Calculated properties

According to optB88-vdW//r2SCAN+rVV10, the reaction RuCpEt(CO)2 → Ru(C5H5)Et(CO)* + CO* (RuCpEt(CO)2 = dicarbonyl(cyclopentadienyl)(ethyl)ruthenium) at a full inhibitor layer of butanethiol (bound by BuSH → C4H9S* + ½ H2; 5.6 per nm²), less one molecule per cell, on bare TiN(100) (1.78 nm² cell) (remark: not checked against measurements; the inhibitors move aside, over an unknown barrier; the reference layer relaxed to a lower form) has a ΔE<sub>r</sub> for forming the adsorbed products from the non-interacting reactants of 1.57 eV.
According to HSE06-D3(BJ)//r2SCAN+rVV10, the reaction Mo(CO)5* + H2 → Mo(CO)4(H2)* + CO on a-HfO2 (6.7 OH nm⁻²) with adsorbed Mo(CO)5 formed from Mo(CO)6 by release of CO (1.19 nm² cell) (remark: not checked against measurements; one patch of a glass that a learned potential made; the ligand could probably leave far faster unaided) has an activation barrier from the adsorbed state of 1.17 eV and a TS energy relative to separated reactants of 1.04 eV.
According to transition-state theory on HSE06-D3(BJ)//r2SCAN+rVV10, tricarbonyl(trimethylenemethane)ruthenium adsorbed on a full inhibitor layer of ethanol (bound by EtOH + OH* → C2H5O* + H2O; 3.4 per nm²) on amorphous MoO3 with 4.1 OH per nm² (a model of molybdenum's native oxide) (1.46 nm² cell) (remark: not checked against measurements; one patch of a glass that a learned potential made; with estimated vibrations) has an Arrhenius activation energy of molecular desorption at 250 °C of 0.65 eV, a log10 of the first-order rate constant for molecular desorption in s⁻¹ at 150 °C of 9.8, a log10 of the first-order rate constant for molecular desorption in s⁻¹ at 250 °C of 11.3 and a log10 of the first-order rate constant for molecular desorption in s⁻¹ at 350 °C of 12.3.
At the r2SCAN+rVV10 level, the reaction [C6H6N]* + Ta(NMe2)5 → NMe2* + [C6H6N]Ta(NMe2)4 (Ta(NMe2)5 = pentakis(dimethylamido)tantalum) at a full inhibitor layer of aniline (bound by aniline → C6H6N* + ½ H2; 5.4 per nm²), less one molecule per cell, on bare Cu(111) slab (1.48 nm² cell) (remark: not checked against measurements; a surface atom is drawn up, over an unknown barrier; an inhibitor lifts off the surface, over an unknown barrier; from a constrained structure, not a true saddle; the products lie above the transition state) shows a TS energy relative to separated reactants of 1.42 eV.
According to transition-state theory on rev-vdW-DF2//r2SCAN+rVV10, the reaction [C5H14NSi]* + Hf(NMe2)4 → NMe2* + [C5H14NSi]Hf(NMe2)3* (Hf(NMe2)4 = tetrakis(dimethylamido)hafnium) at a full inhibitor layer of (dimethylamino)trimethylsilane (bound by SiMe3(NMe2) → SiC5H14N* + ½ H2; 2.2 per nm²) on bare Ru(10-10) (0.92 nm² cell, gas at 10 Pa) (remark: not checked against measurements; a structure isn't fully relaxed; crowded by its periodic images; from a constrained structure, not a true saddle; its electronic state is in doubt; r2SCAN+rVV10's magnetism here may be an artefact; with estimated vibrations) has a log10 of the surface reaction rate constant relative to the adsorbed state, k in s⁻¹, T = 250 °C of -25.4.
According to transition-state theory on rev-vdW-DF2//r2SCAN+rVV10, MoCl5 adsorbed on a full inhibitor layer of butyltrihydroxysilane (bound by Si(nBu)(OH)3 → SiC4H11O3* + ½ H2; 5.2 per nm²) on bare Mo(110) slab (1.54 nm² cell, gas at 10 Pa) (remark: not checked against measurements; each molecule is taken to wait as the bound ion; the adsorbed precursor is ionized, so this holds only at about one per cell; the reference layer relaxed to a lower form; with estimated vibrations) has a common logarithm of the fraction of sites occupied by the intact molecule at equilibrium at 400 °C, disregarding reactions of -3.5.
According to transition-state theory on rev-vdW-DF2//r2SCAN+rVV10, the reaction [C4H9S]* + SiH2(NEt2)2 → NEt2* + [C4H9S]SiH2(NEt2) (SiH2(NEt2)2 = bis(diethylamino)silane) at a full inhibitor layer of butanethiol (bound by BuSH → C4H9S* + ½ H2; 6.1 per nm²) on bare W(110) slab (1.48 nm² cell, gas at 10 Pa) (remark: not checked against measurements; from a constrained structure, not a true saddle; the final products' energy is unknown; with estimated vibrations) has a log10 of the site-normalised net rate (s⁻¹) at 150 °C, parallel reactions not considered of -112.5, a log10 of the site-normalised net rate (s⁻¹) at 250 °C, parallel reactions not considered of -91.6 and a log10 of the site-normalised net rate (s⁻¹) at 350 °C, parallel reactions not considered of -77.5.
According to r2SCAN+rVV10, the reaction MoOF3* + H2 → MoHOF2* + HF on disordered RuO2 layer on Ru(0001), with 3.8 OH per nm² (a model of ruthenium's native oxide), carrying the product of O-H* + MoOF4 → O-MoOF3* + HF (1.57 nm² cell) (remark: one patch of a glass that a learned potential made) has a d(Mo–H) of the new bond in the product of 1.70 Å.
According to transition-state theory on r2SCAN+rVV10, H2 adsorbed on a full inhibitor layer of bis(dimethylamino)dimethylsilane (bound by SiMe2(NMe2)2 + H* → SiC4H12N* + C2H7N; 2.8 per nm²) on wz-CoO(0001) with 5.7 bridging OH nm⁻², as a model of the native oxide on cobalt (1.40 nm² cell) (remark: this method missed its lab check on layers' densities and losses) has a log10 of the pre-exponential factor for molecular desorption in s⁻¹ at 250 °C of 11.6, a log10 of the first-order rate constant for molecular desorption in s⁻¹ at 150 °C of 12.0, a log10 of the first-order rate constant for molecular desorption in s⁻¹ at 250 °C of 12.0, a log10 of the first-order rate constant for molecular desorption in s⁻¹ at 350 °C of 11.9 and a log10 of the first-order rate constant for molecular desorption in s⁻¹ at 450 °C of 11.8.
At the ωB97M-V//r2SCAN+rVV10 level, the reaction Si-H* + Ru(tmm)(CO)3 → Si-Ru(CO)3(tmm·H)* (Ru(tmm)(CO)3 = tricarbonyl(trimethylenemethane)ruthenium) on Si(100)-(2×1), with one OH and one H on each dimer, and every OH on the same side of the row (1.18 nm² cell) (remark: r2SCAN+rVV10 missed its lab check on barriers; from a constrained structure, not a true saddle) shows an activation barrier from the adsorbed state of 1.99 eV and a TS energy relative to separated reactants of 1.39 eV.
At the r2SCAN+rVV10 level, (cyclopentadienyl)tris(dimethylamido)hafnium adsorbed on alpha-cristobalite SiO<sub>2</sub>(101) with 4.9 surface hydroxyls per nm² present as single silanols (1.63 nm² cell) shows a nearest-neighbour distance from the molecule's N to surface H of 1.59 Å, an adsorption-induced elongation of the molecule's longest-stretched Hf-N bond of 4 % and a sum of the Bader net atomic charges over the adsorbed molecule of 0.14 e.
At the transition-state theory on r2SCAN+rVV10 level, the reaction O-H* + Ru(C6H6)(chd) → O-Ru(chd)(C6H6·H)* (Ru(C6H6)(chd) = (benzene)(1,3-cyclohexadiene)ruthenium) on OH- and NH-terminated β-Si<sub>3</sub>N<sub>4</sub>(0001) (6.0 OH/nm², 6.0 NH/nm²) (1.50 nm² cell, gas at 10 Pa) (remark: this method missed its lab check on sticking probabilities; a lower path may exist; the product can fall back, so it assumes a further step that takes 1 s; the slab has a lower form; with estimated vibrations) shows a log10 of the site-normalised net rate (s⁻¹) at 150 °C, parallel reactions not considered of -19.8, a log10 of the site-normalised net rate (s⁻¹) at 250 °C, parallel reactions not considered of -18.9, a log10 of the site-normalised net rate (s⁻¹) at 350 °C, parallel reactions not considered of -18.3 and a log10 of the site-normalised net rate (s⁻¹) at 450 °C, parallel reactions not considered of -17.8.